Simulation summary

[optB88-vdW] BaCaLa2Ir (space group P4/mmm): calculated bandgap = 0.00 eV
[PBEsol] Y2CoNiB2N2 (space group P-4m2): near-Fermi-level density of states (DOS, window half-width ≈ 0.2 eV) = 0.343 states/eV per atom, arithmetic mean of the Voigt and Reuss shear moduli = 114.9 GPa, isotropic Young's modulus in the Voigt–Reuss–Hill (VRH) scheme = 290.3 GPa, C11 = 313.6 GPa, C12 = 161.5 GPa, C13 = 126.8 GPa
[r2SCAN] Rb₂NaInI₄ (space group P2/m), -1.5% isotropic strain within the (100) plane: cell volume per atom = 43.9 A^3/atom
[HSE06] SrNi₂Si₂ (space group I4/mmm), -3.6% isotropic strain within the (001) plane: near-Fermi-level density of states (DOS, window half-width ≈ 0.2 eV) = 0.438 states/eV per atom, E_strain = 21.66 meV/atom, half-trace of the in-plane stress tensor (compression negative) = -4.589 GPa
[PBEsol] Mg₅Zn (space group P6̄m2): cell volume per atom = 21.0 A^3/atom
[r2SCAN+rVV10] Sc₇GaN₈ (space group Cmmm): harmonic average of the effective mass of holes over crystal directions = 0.370 m_0
[r2SCAN] ZnCdAl₄O₈ (space group C2/m): me* = 0.33 m_0
[PBEsol] ScZr₄Al (space group Cmmm): elastic-constant Debye temperature TD = 275.6 K
[r2SCAN] Nb₂Zn (space group P4/nmm): near-Fermi-level density of states (DOS, window half-width ≈ 0.2 eV) = 0.871 states/eV per atom, ħω_p (directional average) = 4.352 eV, in-plane Drude plasma frequency = 4.660 eV, bare c-axis plasma frequency ωp,c = 3.658 eV, (ρλ)_avg over directions = 10.73 10⁻¹⁶ Ω m², ab-plane ρ × λ = 9.079 10⁻¹⁶ Ω m²
[LDA] TiSn₃Te₄S₄ (space group P2/m): cell volume per atom = 24.8 A^3/atom
[r2SCAN] Be3MgSeTe3 (space group R3m): harmonic average of the effective mass of holes over crystal directions = 0.450 m_0
[r2SCAN] Lu3Pd6AgAu2 (space group C2/m): cell volume per atom = 17.2 A^3/atom
[PBEsol] Sr₄SbTe₂Cl (space group I4/mmm), +2.4% isotropic strain within the (100) plane (remark: doubtful): direction-averaged optical dielectric constant = 6.365, orientationally averaged refractive index in the long-wavelength limit = 2.523
[BEEF-vdW] In4GaAsSb4 (space group Imm2): cell volume per atom = 34.6 A^3/atom
[r2SCAN] Al₅N₃O₃ (space group Pmm2) (remark: doubtful): harmonic average of the effective mass of holes over crystal directions = 2.493 m_0
[PBEsol] InGaPSb (space group R3m), +2.4% axial strain in the [0001] direction: lowest optical-branch frequency at the BZ center (negative for an imaginary mode) = 32.86 cm^-1
[WC] Mg₆Pd₂Zn (space group P3̄m1): near-Fermi-level density of states (DOS, window half-width ≈ 0.2 eV) = 0.300 states/eV per atom
[PBEsol] CdGaAlSTe₂Se (space group P1): direction-averaged optical dielectric constant = 7.944, orientationally averaged refractive index in the long-wavelength limit = 2.818
[r2SCAN] KRb₂Cu₃As₂ (space group R3̄m): E_form = -0.35 eV atom⁻¹
[r2SCAN] PtCd3 (space group C2/m): near-Fermi-level density of states (DOS, window half-width ≈ 0.2 eV) = 0.329 states/eV per atom, Fermi-surface average of vF = 9.414 10⁵ m/s
[PBEsol] KGaSn (space group P6₃/mmc): C12 = 18.06 GPa, C13 = 5.32 GPa, C33 = 28.46 GPa, C44 = 8.85 GPa, polycrystalline Poisson's ratio ν (Hill average) = 0.215, isotropic aggregate VP = 3.330 km s⁻¹
[PBEsol] GaAl₂BN₄ (space group I4̄2m), -1% isotropic strain within the (001) plane: lowest optical-branch frequency at the BZ center (negative for an imaginary mode) = 262.7 cm^-1, direction-averaged optical dielectric constant = 5.193, lattice thermal conductivity (κxx + κyy + κzz)/3 at room temperature = 81.60 W/(m·K), κph(300 K) perpendicular to the c axis = 85.95 W/(m·K), lattice thermal conductivity parallel to c (300 K) = 72.89 W/(m·K), κl,avg (300 K, no isotope scattering) = 85.44 W/(m·K)
[WC] PdNi₂ZnCd₂ (space group I4mm) (remark: doubtful: it includes the strain energy of another functional's geometry): energy relative to the composition-weighted average of PdNi₂Zn₃ and PdNi₂Cd₃ in their P4/mmm forms = 29.27 meV/atom
[HSE06] phi-AgIn₂ (space group I4/mcm), 1 GPa: lowest optical-branch frequency at the BZ center (negative for an imaginary mode) = 53.99 cm^-1